Calculated properties

Compound	Space group	Functional	Cell volume per atom [Å³ per atom]
GaOCl	Pca21	HSE06+D3	19.6